We ran DFT-r2SCAN on SrScZrN3 (space group P4/nmm) and found that its crystal density is 5.25 g/cm³, its decomposition energy ΔE<sub>d</sub> (compound minus competing phases) is 258 meV/atom, its cohesion energy is 5.82 eV/atom and its D(E<sub>F</sub>) is 0.17 per eV per atom.

When Ba<sub>4</sub>Tc<sub>3</sub>O<sub>12</sub> (space group R-3m) is calculated with DFT-PBEsol, the crystal density is 6.83 g/cm³, the decomposition energy ΔE<sub>d</sub> (compound minus competing phases) is -5 meV/atom and the D(E<sub>F</sub>) is 0.44 per eV per atom.

We ran r2SCAN+U on Na<sub>3</sub>MnO<sub>4</sub> (space group Pmn2<sub>1</sub>) and found that its crystal density is 2.68 g/cm³ and its decomposition energy ΔE<sub>d</sub> (compound minus competing phases) is 1 meV/atom.

We ran DFT-r2SCAN on BaInAlSi (space group Amm2) and found that its crystal density is 4.80 g/cm³, its decomposition energy ΔE<sub>d</sub> (compound minus competing phases) is 104 meV/atom, its cohesion energy is 3.55 eV/atom and its D(E<sub>F</sub>) is 0.29 per eV per atom.

When SrFe<sub>2</sub>SiO<sub>5</sub> (space group P2<sub>1</sub>/m) is calculated with r2SCAN+U, the crystal density is 4.39 g/cm³ and the decomposition energy ΔE<sub>d</sub> (compound minus competing phases) is 62 meV/atom.

We ran r2SCAN+U on CuCo<sub>3</sub>O<sub>4</sub> (space group I-42m) and found that its crystal density is 5.47 g/cm³ and its decomposition energy ΔE<sub>d</sub> (compound minus competing phases) is 90 meV/atom.

When Mn<sub>2</sub>HfSe<sub>4</sub> (space group P2/c) is calculated with r2SCAN+rVV10, the crystal density is 6.58 g/cm³, the decomposition energy ΔE<sub>d</sub> (compound minus competing phases) is 39 meV/atom and the cohesion energy is 4.64 eV/atom.

We ran DFT-r2SCAN on V2Mn3C3 (space group C2/m) and found that its crystal density is 6.05 g/cm³, its decomposition energy ΔE<sub>d</sub> (compound minus competing phases) is 71 meV/atom, its cohesion energy is 5.51 eV/atom and its D(E<sub>F</sub>) is 0.39 per eV per atom.

We ran r2SCAN+rVV10 on Na2RhSiSe5 (space group P-1) (no spin) and found that its crystal density is 4.46 g/cm³, its cohesion energy is 3.58 eV/atom and its D(E<sub>F</sub>) is 0.499 per eV per atom.

We ran r2SCAN+rVV10 on AgAsSe<sub>3</sub> (space group C2/m) and found that its crystal density is 5.78 g/cm³, its decomposition energy ΔE<sub>d</sub> (compound minus competing phases) is 102 meV/atom and its cohesion energy is 2.88 eV/atom.

We ran r2SCAN+U+rVV10 on Fe<sub>2</sub>Ge<sub>2</sub>O<sub>3</sub>Cl<sub>8</sub> (space group P-3) and found that its crystal density is 2.38 g/cm³ and its decomposition energy ΔE<sub>d</sub> (compound minus competing phases) is 303 meV/atom.

When Au2WSiTe5 (space group P-1) is calculated with r2SCAN+rVV10, the crystal density is 8.55 g/cm³, the decomposition energy ΔE<sub>d</sub> (compound minus competing phases) is 99 meV/atom, the cohesion energy is 3.73 eV/atom and the D(E<sub>F</sub>) is 0.22 per eV per atom.

We ran DFT-r2SCAN on LaTa<sub>2</sub>NbN<sub>6</sub> (space group C2/m) and found that its crystal density is 7.55 g/cm³, its decomposition energy ΔE<sub>d</sub> (compound minus competing phases) is 70 meV/atom and its cohesion energy is 6.78 eV/atom.

When RbCr4O8 (space group I4/m) is calculated with r2SCAN+U, the crystal density is 4.90 g/cm³, the decomposition energy ΔE<sub>d</sub> (compound minus competing phases) is 19 meV/atom and the D(E<sub>F</sub>) is 0.20 per eV per atom.

When Zr<sub>3</sub>MoN<sub>5</sub> (space group P2<sub>1</sub>/m) is calculated with r2SCAN+rVV10, the crystal density is 6.48 g/cm³, the decomposition energy ΔE<sub>d</sub> (compound minus competing phases) is 16 meV/atom and the cohesion energy is 6.91 eV/atom.

We ran r2SCAN+rVV10 on Pt<sub>2</sub>GaSe<sub>5</sub>F (space group C2/m) and found that its crystal density is 7.59 g/cm³, its decomposition energy ΔE<sub>d</sub> (compound minus competing phases) is 46 meV/atom and its cohesion energy is 4.11 eV/atom.

We ran r2SCAN+U on KMn<sub>3</sub>Fe<sub>2</sub>O<sub>8</sub>(OH)<sub>3</sub> (space group P6<sub>3</sub>/m) and found that its crystal density is 4.27 g/cm³.

We ran r2SCAN+rVV10 on In<sub>2</sub>SnO<sub>4</sub> (space group P-3) and found that its crystal density is 6.85 g/cm³, its decomposition energy ΔE<sub>d</sub> (compound minus competing phases) is 78 meV/atom, its cohesion energy is 4.58 eV/atom and its D(E<sub>F</sub>) is 0.07 per eV per atom.

We ran r2SCAN+U on CaLaMnTaO6 (space group P21) and found that its crystal density is 6.60 g/cm³ and its decomposition energy ΔE<sub>d</sub> (compound minus competing phases) is -22 meV/atom.

When ScInN2 (space group P2/m) is calculated with DFT-r2SCAN, the crystal density is 6.00 g/cm³ and the cohesion energy is 4.97 eV/atom.

When Bi (space group R-3c) is calculated with DFT-PBEsol, the crystal density is 11.12 g/cm³, the decomposition energy ΔE<sub>d</sub> (compound minus competing phases) is 42 meV/atom and the D(E<sub>F</sub>) is 0.54 per eV per atom. Experimentally, Bi (native bismuth, R-3m) has a density of 9.8 g/cm³.

We ran DFT-r2SCAN on Hf<sub>5</sub>C<sub>2</sub> (space group I4<sub>1</sub>/a) and found that its crystal density is 12.44 g/cm³, its decomposition energy ΔE<sub>d</sub> (compound minus competing phases) is 86 meV/atom, its cohesion energy is 7.30 eV/atom and its D(E<sub>F</sub>) is 0.52 per eV per atom.

When anti-Ruddlesden–Popper Ba<sub>4</sub>As<sub>2</sub>O is calculated with r2SCAN+rVV10, the crystal density is 5.23 g/cm³, the decomposition energy ΔE<sub>d</sub> (compound minus competing phases) is -26 meV/atom and the cohesion energy is 4.36 eV/atom.

We ran DFT-r2SCAN on Hf<sub>2</sub>NbO<sub>6</sub> (space group P2<sub>1</sub>/c) (NSP calculation) and found that its crystal density is 8.90 g/cm³, its cohesion energy is 7.44 eV/atom and its D(E<sub>F</sub>) is 0.276 per eV per atom.

When Ti<sub>5</sub>FeSb<sub>2</sub> (space group I4/mcm) is calculated with DFT-r2SCAN, the crystal density is 6.43 g/cm³, the cohesion energy is 4.59 eV/atom and the D(E<sub>F</sub>) is 0.923 per eV per atom.

We ran DFT-r2SCAN on Sc2Hf4O11 (space group Amm2) and found that its crystal density is 8.74 g/cm³, its decomposition energy ΔE<sub>d</sub> (compound minus competing phases) is 229 meV/atom and its cohesion energy is 7.42 eV/atom.

When Cu<sub>2</sub>NiO<sub>3</sub> (space group Pmmn) is calculated with r2SCAN+U+rVV10, the crystal density is 6.73 g/cm³ and the decomposition energy ΔE<sub>d</sub> (compound minus competing phases) is 29 meV/atom.

We ran DFT-r2SCAN on MgOs<sub>2</sub>O<sub>6</sub> (space group P4<sub>2</sub>/mnm) and found that its crystal density is 8.55 g/cm³, its decomposition energy ΔE<sub>d</sub> (compound minus competing phases) is -74 meV/atom and its cohesion energy is 5.47 eV/atom.

When La<sub>3</sub>Cu<sub>2</sub>InO<sub>9</sub> (space group P-3c1) is calculated with r2SCAN+U, the crystal density is 7.15 g/cm³ and the decomposition energy ΔE<sub>d</sub> (compound minus competing phases) is 64 meV/atom.

When Cr<sub>3</sub>TeSe<sub>2</sub> (space group Cmcm) is calculated with r2SCAN+rVV10, the crystal density is 5.97 g/cm³, the decomposition energy ΔE<sub>d</sub> (compound minus competing phases) is 62 meV/atom, the cohesion energy is 3.74 eV/atom and the D(E<sub>F</sub>) is 0.33 per eV per atom.

We ran DFT-r2SCAN on SiNI (space group Pca2<sub>1</sub>) and found that its crystal density is 4.32 g/cm³, its decomposition energy ΔE<sub>d</sub> (compound minus competing phases) is 97 meV/atom and its cohesion energy is 4.40 eV/atom.

We ran r2SCAN+rVV10 on Rb<sub>2</sub>PtCr<sub>2</sub>Te<sub>4</sub> (space group Fmmm) and found that its crystal density is 5.75 g/cm³, its decomposition energy ΔE<sub>d</sub> (compound minus competing phases) is 91 meV/atom and its cohesion energy is 3.47 eV/atom.